First-principles data

Ag₂BaS₂ in Pnma, orthorhombic by r2SCAN meta-GGA -> computed direct gap E_g^dir 0.86 eV
In₅Nb₄Ni₂ in P2/m, monoclinic by r2SCAN meta-GGA -> mean atomic volume 18 Å^3/atom
Hf₂Pd₂Sn in P4/mbm, tetragonal by r2SCAN meta-GGA -> bare conduction-electron plasma energy E_p 3.88 eV, lowest bare plasma energy over all polarisations 2.68 eV, lowest plasmon energy 9.16 eV, absorptance averaged over the solar spectrum in the opaque limit 42 %, visible light transmittance of a 10 nm film 18 %, hyperbolic spectral bandwidth Δ(ħω) 0.10 eV
CoRhTi₄ in P4/mmm, tetragonal by r2SCAN meta-GGA -> max. atomic-sphere spin moment m_s 1.25 Bohr magnetons
Ba₄IrSn in C2/c, monoclinic by r2SCAN meta-GGA -> E_f -0.4 eV atom⁻¹
AgTe₅ in Cmcm, orthorhombic by r²SCAN+rVV10 -> color coordinate L* 93, CIE a* 0.00, CIE b* 0.00, chroma C* 0.00
B₂Ca₂PdPt₆Sr in R3̄m, rhombohedral by r2SCAN meta-GGA -> bare conduction-electron plasma energy E_p 3.09 eV, lowest bare plasma energy over all polarisations 2.68 eV, lowest plasmon energy 20.79 eV, LSPR quality factor −ε′/ε″ (λ = 633 nm) 0.45, absorptance averaged over the solar spectrum in the opaque limit 39 %, visible light transmittance of a 10 nm film 30 %
Al₄C₆Zr₃ in R3̄m, rhombohedral by r2SCAN meta-GGA -> unscreened plasma frequency 2.56 eV, √⟨v_F²⟩ 4.48 ×10⁵ m/s, ρ_0 × λ 38.2 ×10⁻¹⁶ Ω m², minimum unscreened plasma frequency 0.85 eV, largest principal value of ω_p 3.08 eV, product of bulk resistivity and mean free path (ρ_0λ) along the optimal axis 26.8 ×10⁻¹⁶ Ω m²
Ba₃Bi₃Pt in C2/m, monoclinic by r²SCAN+rVV10 -> average Bader charge of Ba 1.23 e, average Bader charge of Pt -1.14 e, average Bader charge of Bi -0.85 e
ClF₄NO in I4cm, tetragonal by r²SCAN+rVV10 -> number of 2p electrons per fluorine atom in filled states 5.4, centroid of the occupied F 2p PDOS (E_VBM = 0) -2.61 eV
CaSb₂ in P2₁/m, monoclinic by r²SCAN+rVV10 -> color coordinate L* 79, CIE a* 1, CIE b* 2, chroma C* 2
K2TlNpSe4 in P2/m by r²SCAN+rVV10 -> max. atomic-sphere spin moment m_s 3.43 Bohr magnetons
LaZrTaN3 in P21/m by r2SCAN meta-GGA -> E_f -1.6 eV atom⁻¹
CsGdS₄Si in P2₁2₁2₁, orthorhombic by r²SCAN+rVV10 -> rate of change of the band gap with pressure 24.6 meV/GPa, computed dE_g/d ln V -0.67 eV, computed dE_g^dir/d ln V -0.74 eV, logarithmic volume derivative of the magnetic moment 0.00, bulk modulus B 27.0 GPa
MnPdSb6 in C2/m by r²SCAN+rVV10 -> main component V_zz of the EFG tensor at Mn 1.15 ×10²¹ V/m², Mn-site field-gradient asymmetry parameter 0.05, magnitude of the Mn quadrupole coupling constant 9.18 MHz, maximum manganese nuclear quadrupole resonance (NQR) frequency 2.75 MHz, main component V_zz of the EFG tensor at Pd -1.02 ×10²¹ V/m², Pd-site field-gradient asymmetry parameter 0.18
Tl2CaO2 in R-3m by r²SCAN+rVV10 -> density of states effective mass for electrons 2.2 m₀, effective density of states for electrons at room temperature 8.2e+19 per cm³, energy separation between the two lowest conduction bands 0.50 eV, m_h 0.87 m₀, valence band DOS mass 4.7 m₀, effective density of states at the valence band edge at room temperature 2.6e+20 per cm³
F₆NaRb₂Rh in Fm3̄m, cubic by r²SCAN shifted to the HSE06 gap -> direct optical absorption onset E_onset at 10 μm⁻¹ 7.86 eV, direct absorption coefficient at 589 nm 0.00 per μm, η_max of an ideal 0.5 μm thick solar cell (direct transitions only) 0.0 %
Cs₅Ga₃Se₇ in C2/m, monoclinic by r²SCAN + spin-orbit coupling -> spin splitting ΔE_VB 0.00 meV, valence-band spin-splitting coefficient α 0.00 eV Å, conduction-band spin splitting 0.00 meV, spin-splitting coefficient α for conduction electrons 0.00 eV Å
Rb2CdGeTe4 in I-42m by r²SCAN+rVV10 -> E_f -0.7 eV atom⁻¹
K3Np2TiS6 in C2/m by r2SCAN meta-GGA -> effective mass of holes in the b direction 1.0 m₀, a-axis hole mass m_h,a 1.3 m₀, effective mass of holes along c* 12 m₀
Al₄Au₄Y₃ in Immm, orthorhombic by r2SCAN meta-GGA -> average Bader charge of Y 1.72 e, average Bader charge of Au -2.21 e, average Bader charge of Al 0.92 e
Tl3Pu2HfS6 in C2/m by r²SCAN+rVV10 -> spontaneous magnetization 0.42 T, electron spin polarisation at ε_F 100 %
CoCsNpS₃ in Cmcm, orthorhombic by r²SCAN+rVV10 -> distance to the convex hull 0.0 meV atom⁻¹, crystal binding energy relative to isolated atoms 4.82 eV atom⁻¹, ρ_calc 5.60 g cm⁻³, formation enthalpy with spin-orbit coupling -1.487 eV atom⁻¹
BaK₂Se₄Th in P2/m, monoclinic by r²SCAN+rVV10 shifted to the HSE06 gap -> n(589 nm) at 34° from c 2.24, refractive index n along [010] at λ = 589 nm 2.38, 589 nm refractive index along an indicatrix axis inclined at 16° to a 2.41
AuY in Cmcm, orthorhombic by r2SCAN meta-GGA -> minimum Y–Au interatomic distance 3.01 Å
LiMgPd₄Sn₂ in R3̄m, rhombohedral by r2SCAN meta-GGA -> real part of the relative permittivity at 633 nm -6.7, imaginary part of the dielectric constant at a wavelength of 633 nm 3.0
FrVI3 in P63/mmc by r²SCAN+U+rVV10 shifted to the HSE06 gap -> direct optical absorption onset E_onset at 1 μm⁻¹ 3.89 eV, computed absorption onset relative to the band gap 0.20 eV, direct optical absorption onset E_onset at 10 μm⁻¹ 4.74 eV, direct absorption coefficient at 589 nm 0.00 per μm, η_max of an ideal 0.5 μm thick solar cell (direct transitions only) 0.1 %
Na2Mg(SO4)2·4H2O in P21/c by r2SCAN meta-GGA -> density of states effective mass for electrons 0.53 m₀, effective density of states for electrons at room temperature 9.6e+18 per cm³, energy separation between the two lowest conduction bands 1.21 eV, m_h 47 m₀, valence band DOS mass 29 m₀, effective density of states at the valence band edge at room temperature 3.9e+21 per cm³
Pd₃Pt in Cmmm, orthorhombic by r2SCAN meta-GGA -> Curie temperature (Tc) 236 K, magnetic ordering temperature in the mean-field approximation 295 K, θ_CW 295 K, bandwidth of the spin-wave dispersion 672 meV
B₄Rh₅ in P6₃/mmc, hexagonal by r2SCAN meta-GGA -> number of 4d electrons per rhodium atom in filled states 8.2, mean energy of the filled rhodium 4d states measured from the Fermi level -3.06 eV, number of 2p electrons per boron atom in filled states 2.3, mean energy of the filled boron 2p states measured from the Fermi level -4.69 eV
CrMnO₄ in Cmcm, orthorhombic by r²SCAN+U -> elastic stiffness C11 189 GPa, elastic stiffness C12 46.9 GPa, elastic stiffness C13 54.6 GPa, elastic stiffness C22 92.6 GPa, elastic stiffness C23 22.9 GPa, elastic stiffness C33 90.9 GPa
Ag2MgSiS4 in I-4 by r²SCAN + spin-orbit coupling -> spin splitting ΔE_VB 22 meV, conduction-band spin splitting 0.00 meV